First-principles data

With r2SCAN+U, we obtain for triclinic LuCr₂Mo₅O₁₂ [P1] a V/N of 12 Å³/atom.